{"compound": "Y2ZnSn", "space_group": "P-1", "system": "As substituting for Sn, 1 in 8", "method": "GGA-PBEsol", "average DOS within approximately ±0.4 eV of the Fermi level [states/eV per atom]": 0.929}
{"compound": "La2AlGa", "space_group": "Cmcm", "method": "HSE06 hybrid DFT", "average DOS within approximately ±0.4 eV of the Fermi level [states/eV per atom]": 0.455, "isotropic shear modulus μ (Hill approximation) [GPa]": 37.68, "Young's modulus (Voigt–Reuss–Hill average) [GPa]": 92.68, "ω_max(Γ) of the simulation cell [1/cm]": 271.0, "ν_H": 0.230, "longitudinal acoustic velocity (polycrystalline average) [km s⁻¹]": 4.237}
{"compound": "V4InC2Sb", "space_group": "P-6m2, #187", "system": "Zn-for-In substitution, 1 in 4", "method": "r2SCAN+SOC", "average DOS within approximately ±0.4 eV of the Fermi level [states/eV per atom]": 0.735}
{"compound": "HgCoC4N4S4", "space_group": "C2", "system": "neutral H interstitial, 28-atom cell", "method": "HSE06 hybrid DFT", "theoretical largest E_g near the Fermi energy [eV]": 1.800, "theoretical energy gap between occupied and unoccupied states [eV]": 1.800, "net spin magnetic moment per cell [Bohr magnetons]": 5, "largest atomic spin magnetic moment [Bohr magnetons]": 2.657}
{"compound": "Ca2LaCu4Ga2", "space_group": "C2/m, #12", "method": "r2SCAN+SOC", "theoretical band gap E_g [eV]": 0.00}
{"compound": "Ta2Ge(101) slab", "space_group": "I4/mcm, #140", "system": "4.0 Å film", "method": "GGA-PBEsol", "workfunction [eV]": 4.35}
{"compound": "Na2LaTlI6", "space_group": "R3, #146", "system": "neutral vacant Na site (site 2 of 2), 30-atom cell, from the pure elements", "method": "GGA-PBEsol", "formation enthalpy [eV]": 3.17}
{"compound": "Cs2ThI6", "system": "thin (111)-oriented layer, about 14 Å thick (on the ordered crystal's own axes)", "method": "GGA-PBEsol", "electron affinity χ [eV]": 2.77}
{"compound": "Rh7In", "space_group": "Fm-3m, #225", "system": "neutral vacant Rh site (next to 2 In and 10 Rh), 32-atom cell", "method": "r2SCAN+rVV10", "average DOS within approximately ±0.4 eV of the Fermi level [states/eV per atom]": 1.047}
{"compound": "SiO2", "space_group": "P6322", "system": "H substituting for O (site 1 of 2), 1 in 24", "method": "r2SCAN+rVV10", "remark": "doubtful: it includes the strain energy of another functional's geometry", "substitution energy [eV]": 7.14}
{"compound": "Ge2BiGaTe5", "space_group": "R3m, #160", "system": "Al-for-Ge substitution (site 1 of 2), 25% Al", "method": "DFT-LDA", "average DOS within approximately ±0.4 eV of the Fermi level [states/eV per atom]": 0.343}
{"compound": "Mo2GaC MAX phase", "space_group": "P63/mmc", "system": "Cu substituting for Ga, 1 in 8", "method": "r2SCAN meta-GGA", "substitution energy [eV]": 0.91}
{"compound": "double perovskite cesium sodium iron chloride", "space_group": "Fm-3m, #225", "system": "neutral Cs self-interstitial, 30-atom cell", "method": "DD-r2SCANH", "theoretical energy gap between occupied and unoccupied states [eV]": 1.354, "net spin magnetic moment per cell [Bohr magnetons]": 14, "largest atomic spin magnetic moment [Bohr magnetons]": 4.278}
{"compound": "GaS (gallium(II) sulfide)", "space_group": "R-3m, #166", "system": "Ru-for-S substitution, 1 in 14", "method": "HSE06 hybrid DFT", "remark": "doubtful: it includes the strain energy of another functional's geometry", "substitution energy [eV]": 4.30}
{"compound": "MnAu4Al2", "space_group": "I4/mmm, #139", "system": "Cu-for-Mn substitution, 1 in 4", "method": "PET-OMat-S (machine-learned potential)", "substitution energy [eV]": -0.08}
{"compound": "Rb2NiSb2", "space_group": "Cmcm", "method": "r2SCAN meta-GGA", "remark": "doubtful", "directional harmonic mean hole mass ⟨1/m_h*⟩⁻¹ [m_e]": 4.090}
{"compound": "Zr5TiPd10", "space_group": "I4mm, #107", "method": "GGA-PBEsol", "mean atomic volume [Å³ per atom]": 16.8}
{"compound": "V2Cr2GaSe8(110) slab", "space_group": "Imm2, #44", "system": "15.1 Å film", "method": "PBEsol+DMFT", "largest long-lived d-shell local moment in the paramagnetic state [Bohr magnetons]": 3.199, "maximum instantaneous local moment of a d shell [Bohr magnetons]": 3.447}
{"compound": "B3P2As", "space_group": "P3m1, #156", "system": "neutral vacant As site, 24-atom cell, from the pure elements", "method": "vdW-DF-cx", "remark": "doubtful: it includes the strain energy of another functional's geometry", "formation enthalpy [eV]": 4.98}
{"compound": "ScCrAs2(11-20) slab", "space_group": "R-3m, #166", "system": "5.6 Å film", "method": "r2SCAN meta-GGA", "total magnetic moment per atom [μB per atom]": 0.82}
{"compound": "Sc4PdIn3", "system": "(110) film, about 9 Å thick (on the ordered crystal's own axes)", "method": "r2SCAN meta-GGA", "average DOS within approximately ±0.2 eV of the Fermi level [states/eV per atom]": 0.729}
{"compound": "AcZn2PN4", "space_group": "I-42m, #121", "system": "neutral vacant N site, 32-atom cell", "method": "r2SCAN meta-GGA", "max. displacement of host atoms [angstrom]": 0.141}
{"compound": "CrAl2(001) slab", "space_group": "I41/amd, #141", "system": "17.3 Å film", "method": "optB86b-vdW", "workfunction [eV]": 4.65}
{"compound": "Cs2MnF2Cl4(100) slab", "space_group": "I4/mmm, #139", "system": "10.3 Å film", "method": "r2SCAN meta-GGA", "largest atomic spin magnetic moment [Bohr magnetons]": 2.676}
{"compound": "ScNi(110) slab", "space_group": "Pm-3m, #221", "system": "4.4 Å film", "method": "GGA-PBEsol", "average DOS within approximately ±0.2 eV of the Fermi level [states/eV per atom]": 0.780}
{"compound": "GaAlSe3", "space_group": "Cmc21, #36", "method": "r2SCAN+D4", "directional harmonic mean hole mass ⟨1/m_h*⟩⁻¹ [m_e]": 1.292}
{"compound": "Cu2InSe2S(010) slab", "space_group": "Cc, #9", "system": "5.9 Å film", "method": "HSE06 hybrid DFT", "theoretical band gap E_g [eV]": 0.00}
{"compound": "Lu5Rh3", "space_group": "P63/mcm", "system": "neutral Lu vacancy (3-fold site), 32-atom cell, Rh-rich", "method": "r2SCAN+SOC", "remark": "doubtful: it includes the strain energy of another functional's geometry", "formation enthalpy [eV]": 1.33}
{"compound": "PtV2Se6", "space_group": "C2/m, #12", "system": "neutral vacant Se site (next to 3 V), 27-atom cell", "method": "vdW-DF-cx", "average DOS within approximately ±0.4 eV of the Fermi level [states/eV per atom]": 0.460, "spin polarisation near the Fermi level [%]": 48.40, "net spin magnetic moment per cell [Bohr magnetons]": 7.933, "largest atomic spin magnetic moment [Bohr magnetons]": 1.486}
{"compound": "RbKAuP", "space_group": "Ama2, #40", "system": "As-for-P substitution, 1 in 8", "method": "HSE06 hybrid DFT", "theoretical largest E_g near the Fermi energy [eV]": 1.555, "theoretical energy gap between occupied and unoccupied states [eV]": 1.555}
{"compound": "PdTeI", "space_group": "P42/mmc, #131", "system": "Se-for-Te substitution, 1 in 8", "method": "r2SCAN+SOC", "remark": "doubtful: it includes the strain energy of another functional's geometry", "substitution energy [eV]": 0.13}
{"compound": "Ga6As5Sb", "space_group": "Pmm2", "system": "neutral As vacancy (site 2 of 3), 24-atom cell, from the pure elements", "method": "HSE06 hybrid DFT", "remark": "doubtful: it includes the strain energy of another functional's geometry", "formation enthalpy [eV]": 3.54}